compound, system, method, remark, average adsorption energy per adsorbate at a coverage of 12.6 nm⁻² (negative if bound) [eV]
an adlayer of CH3 on Ir(111), 1.03 nm² cell, rev-vdW-DF2, "the surface itself rearranges; a forced packing, past saturation", -1.28